{"formula": "Sr2LaAg6", "sg": "P6/mmm", "xc": "SevenNet-0 (machine-learned potential)", "bulk modulus [GPa]": 49}
{"formula": "Sn2GeTe4", "sg": "C2/m", "xc": "DFT-LDA", "bulk modulus [GPa]": 40}
{"formula": "Hf4GeC2Bi", "sg": "P-6m2", "xc": "PET-OMAD-S (machine-learned potential)", "bulk modulus [GPa]": 140}
{"formula": "CuAl2AsSe2", "sg": "I-4m2", "xc": "PET-OMat-S (machine-learned potential)", "bulk modulus [GPa]": 65}
{"formula": "YLu2Sc3Pd6", "sg": "Immm", "xc": "r²SCAN", "bulk modulus [GPa]": 112}
{"formula": "Na3Ba3AsSb2", "sg": "P-62m", "xc": "GGA-PBEsol", "bulk modulus [GPa]": 30}
{"formula": "Sr3ScCrO6", "sg": "R-3c", "xc": "GGA-PBEsol", "remark": "not the ground state", "bulk modulus [GPa]": 123}
{"formula": "MgZn2S2Se", "sg": "Imm2", "xc": "PET-OMat-S (machine-learned potential)", "bulk modulus [GPa]": 59}